Calculated properties

crystal; space group; system; functional; remark; VBM depth below vacuum [eV]; measured
PtTl2Cl6(111); Fm-3m, #225; 16.8 Å film; r2SCAN; -; 7.05; -
GaAl2PAs2(010); Imm2, #44; 17.8 Å film; r2SCAN; -; 5.53; -
AmOCl(100); P4/nmm, #129; 3.9 Å film; r2SCAN; -; 4.74; -
Ga2Ca3Ge4(010); C2/m, #12; 4.1 Å film; r2SCAN; -; 3.78; -
Tl5F3Br2; C2/m; (010) surface, 6.4 Å film; HSE03+SOC; -; 5.76; -
scotlandite (PbSO3); -; (010) slab, 5.3 Å film; r2SCAN; -; 6.42; -
InSbTe3; Pnma, #62; 2D sheet, 2 layers; r2SCAN+rVV10+SOC; -; 5.02; -
PbCN2; Pnma, #62; 2D sheet, 2 layers; LDA; -; 4.60; -
ScNaCs2H6(110); Fm-3m, #225; 12.5 Å film; N12-SX; -; 5.42; -
Ge2STe; Pmc21, #26; 2D sheet, 1 layer; rSCAN; doubtful; 4.61; -
Li2KSbSe4(100); I-42m, #121; 3.5 Å film; mBEEF; -; 6.19; -
Zn4HgTe5(100); I-4m2, #119; 4.4 Å film; HSE06; -; 5.62; -
Al3InPAs3(11-20); P3m1, #156; 8.1 Å film; PBEsol; -; 5.43; -
Mg2CdN2; I4/mmm; (110) surface, 6.6 Å film; LDA; -; 4.33; -
avogadrite (KBF4); Pnma; (010) surface, 8.2 Å film; r2SCAN+rVV10; -; 9.22; -
CdVI4; -; neutral Va_V center in a sheet, 36-atom cell; HSEsol; -; 6.37; -
BeSrAsH(11-20); P3m1, #156; 7.9 Å film; r2SCAN+D3(BJ); -; 4.27; -
Pb4GeTe5(100); I4, #79; 15.0 Å film; r2SCAN; -; 4.88; -
ScKSe2(11-20); R-3m, #166; 5.9 Å film; HSE06; -; 4.79; -
CsO4Br; I41/amd; (001) surface, 14.8 Å film; r2SCAN+D3(BJ); -; 7.64; -
Mo2WS4Te2; Cm, #8; 2D sheet, 1 layer; SOGGA; -; 5.17; -
rock-salt AgCl(001); -; 16.3 Å film; LDA; -; 5.80; AgCl (Fm-3m): ionisation energy = 6 eV (photoemission threshold)
Cd5SSe4(100); I-4, #82; 14.3 Å film; HISS; -; 6.49; -
CsRhSe2; P-3m1; (11-20) surface, 11.6 Å film; vdW-DF2; -; 3.44; -